Simulation summary

Formula  Case  Method  Result
gaseous AsFBr2⁺  doublet, cation of: dibromofluoroarsine  ωB97X-D3(BJ)  As-F distance 1.684 Å; As-Br distance (center to ligand) 2.224 Å; Br-As-Br angle 114 degrees; Br-As-F angle 106 degrees
gaseous AsF2⁻  singlet, anion of: arsenic difluoride  ωB97X-D3(BJ)  As-F distance (center to ligand) 1.823 Å; F-As-F angle 94 degrees
gaseous AsFBr2  name: dibromofluoroarsine  ωB97X-D3(BJ)  As-F distance 1.733 Å; As-Br distance (center to ligand) 2.308 Å; Br-As-Br angle 100 degrees; Br-As-F angle 97 degrees